With HSE06@PBE, we obtain for Sr2Cl2BrI (No. 160) (+3.6% equibiaxial strain in (0001)) a computed band-gap energy of 5.38 eV.